Computed values

Q: What does LAK on r2SCAN geometries give for an O atom (neighbours Zn at 1.96 Å (which has 5 O), In at 2.06 Å (4 O), In at 2.10 Å (6 O); 3.04 Å from the defect) at an O vacancy holding one H (charge 0; as H on metal; the missing O was bonded to 2 In and 1 Ga; nearest metals Zn at 1.7 Å, Ga at 1.9 Å, In at 2.4 Å, In at 2.5 Å and In at 3.8 Å) in non-crystalline In–Ga–Zn oxide with [In]:[Ga]:[Zn] = 1:2:1 (remark: a learned potential made the glass; it may ionize in a larger cell; this form is never the stable one in HSE06)?
A: The s contribution to the local spin moment in the PAW sphere is 0.002 electrons and the p spin population ρ$_p$ inside the atom's PAW sphere is 0.028 electrons.